1. tetragonal La2Ir4AsP3 (P-4m2): HSE06 hybrid DFT electronic DOS in a window of about ±0.4 eV centered on the Fermi energy 0.305 states/eV per atom
2. orthorhombic NbGeTe4 (Cmc21), freestanding sheet, 2-layer slab: rVV10 calculated electronic band gap 0.00 eV
3. orthorhombic Ti3B4 (Immm), (100)-oriented surface, film thickness 6.0 Å: MS-PBEl (remark: doubtful: it includes the strain energy of another functional's geometry) surface energy σ 3.55 J/m²
4. rhombohedral Y4Ag2ZnAl (R-3m), (10-10)-oriented surface, film thickness 4.4 Å: BEEF-vdW (remark: doubtful: it includes the strain energy of another functional's geometry) surface energy σ 1.17 J/m²
5. trigonal K2CuIrH6 (P-3m1), (11-20)-oriented surface, film thickness 11.3 Å: HSE06 hybrid DFT surface energy σ 0.32 J/m²
6. MgSnZn2O4 (Pmm2), neutral Sn vacancy, 32-atom cell: HSE06+D3(BJ) (remark: doubtful) total spin magnetic moment of the cell 1.997 Bohr magnetons
7. monoclinic Zr2Ti4MoN7 (C2/m): PET-MAD-S 1.6 (machine-learned potential) bulk modulus 245 GPa
8. BaScAuTe3 (Cmcm), (110) surface, 12.5 Å film: DFT (PBEsol) mean nearest-neighbor separation 2.823 angstrom, geometric slab thickness excluding atomic radii 12.25 angstrom, shortest interatomic contact 2.596 angstrom